Calculated properties

hcp Ru (P63/mmc); HSE06; N(E) within ~0.2 eV of E_F: 0.598 states/eV per atom; average electron speed at the Fermi level: 9.107 10⁵ m/s